monoclinic P3N5H4Br6 [Cm, no. 8]; r²SCAN+D4; volume per atom: 20.3 Å3/atom
tetragonal Ti2Ga3 [P4/m, no. 83]; DFT-r2SCAN; modulus of elasticity in shear: 79 GPa; tensile modulus: 194 GPa
FeNbI6 [Cm]; r²SCAN+U (remark: the magnetic order is undecided); net magnetic moment μ: 0.00 μ_B/atom
orthorhombic Cs4Au3PH2 [Amm2, no. 38]; r²SCAN+rVV10; volume per atom: 30.7 Å3/atom
rhombohedral LiCrVTe3 [R3c, no. 161]; r²SCAN+rVV10; volume per atom: 22.6 Å3/atom
monoclinic Ni3Mn2O6 [C2, no. 5]; r²SCAN+U; calculated minimum vertical gap between the valence and conduction bands: 1.36 eV
CsNa2FeF6 [R-3]; r²SCAN+U; net magnetic moment μ: 0.00 μ_B/atom
orthorhombic TlGaO2 [Cmce, no. 64]; DFT-r2SCAN; formation energy per atom: -1.50 eV atom⁻¹